Mg2ZnS3 (Cmc21) by r2SCAN+rVV10 => Eb (hydrogenic donor) 82.4 meV, aB* of a hydrogen-like donor 12.66 Å, static permittivity εs in the screened Coulomb potential of a point charge 6.9
Cu2MgSiTe4 (I-42m) by r2SCAN+rVV10 => Eb (hydrogenic donor) 43.5 meV, aB* of a hydrogen-like donor 15.4 Å, static permittivity εs in the screened Coulomb potential of a point charge 10.7